Simulation summary

GW (G0W0 from r2SCAN) run on Ga5Al3N8 (space group R3m), B substituting for Ga (site 4 of 5), 20% B finished: theoretical widest gap near the Fermi level = 3.522 eV, theoretical gap between filled and empty levels = 3.522 eV
r2SCAN0 run on Ga3Al3PSb5 (space group Pmm2) finished: theoretical widest gap near the Fermi level = 1.798 eV, theoretical gap between filled and empty levels = 1.798 eV
PBEsol run on MoFe4Pt (space group F-43m, no. 216), Pb substituting for Mo (Pb_Mo), on 1 of 4 sublattice sites (remark: doubtful) finished: substitution energy = 2.4 eV
r²SCAN run on Pd3Au (space group I4/mmm, no. 139), neutral Pd-site vacancy (V_Pd) (site 1 of 2), simulation box of 32 atoms finished: mean outward shift of the defect site's first shell of neighbours = -0.041 Å, largest shift of a host atom = 0.072 Å
MS2 run on CuAgAl2S3Te (space group P1, no. 1) (remark: doubtful: it includes the strain energy of another functional's geometry) finished: energy of mixing from Cu2Al2S3Te and Ag2Al2S3Te in the C2 structure = 11.21 meV/atom
r2SCAN+D3(BJ) run on Mg2Al2S3Te2 (space group P-3m1, no. 164), two-dimensional crystal, 1-layer finished: cleavage energy = 0.3 J/m²
r2SCAN+SOC run on Ba2Sr3Pd (space group Immm, no. 71), (100)-oriented surface, d_slab = 4.4 Å finished: work function = 2.5 eV
LDA run on Ti2MoAl5 (space group P4/mmm), Nb substituting for Ti (site 2 of 2), 1 in 8 finished: density of states within about 0.4 eV of the Fermi level = 0.735 states/eV per atom
r²SCAN run on LiTlHgTe2 (space group C2/m, no. 12), (110)-oriented surface, d_slab = 8.6 Å finished: electron affinity = 3.6 eV
PBEsol run on ordered CdS0.4Se0.6 (space group I-4m2, no. 119), (100)-oriented surface, d_slab = 6.3 Å finished: ionization potential = 5.7 eV
r²SCAN run on Ag2HgGeSeTe3 (space group Cm) finished: lattice constant a = 8.872 Å, lattice constant b = 8.896 Å, lattice constant c = 7.595 Å, density = 6.431 g/cm³, mean distance to the nearest neighbour = 2.589 Å, β of the conventional cell = 125.0 °
HSEsol+SOC run on BaAu3Si (space group I4mm, no. 107), (100)-oriented surface, d_slab = 7.0 Å finished: theoretical band gap = 0.0 eV
r²SCAN run on Ca2AgCu2 (space group C2/c, no. 15) finished: density of states within about 0.2 eV of the Fermi level = 0.413 states/eV per atom
r²SCAN run on PdCuAg3Au3 (space group C2, no. 5) finished: theoretical band gap = 0.0 eV
PBE0 run on Mg2GaPN4 (space group Pmn21, no. 31), Ge substituting for Ga (Ge_Ga), on 1 of 4 sublattice sites finished: theoretical widest gap near the Fermi level = 1.837 eV, theoretical gap between filled and empty levels = 1.654 eV, net spin moment of the cell = 1 μB, largest spin moment on one atom = 0.158 μB
r²SCAN run on NiSn3 (space group P63/m, no. 176), (0001)-oriented surface, d_slab = 5.9 Å finished: work function = 4.5 eV